First-principles data

With r²SCAN with spin-orbit coupling, we obtain for hawleyite (cadmium monosulfide) a valley splitting of the valence edge in r2SCAN of 0.000 meV.